Calculated properties

Compound & System & Theory & Remark & Adsorption energy E$_{ads}$ before reaction (negative = exothermic) [eV] & E(product) − E(separated reactants) [eV] \\
\hline
a-SiO$_{2}$ slab carrying 1.4 free OH per nm² of surface & etch step (*O)2Si(OH)2 + H2O(g) → (*O)Si(OH)3 + *OH (H2O breaking the Si-O back bond, with a neighbouring group of the surface as the proton's relay; once the site has reacted with 1 H2O), at the silicon atom originally bound to oxygen at 1.61, 1.62, 1.63 and 1.63 Å, with the 1.63 Å bond being cleaved, 1.45 nm² slab model & HSE06-D3(BJ)//r²SCAN+rVV10 with a ωB97M-V cluster correction & not checked against measurements; one patch of a glass that a learned potential made; one site of one small amorphous model; the surface is metastable, as it has a lower form & -0.57 & -0.16 \\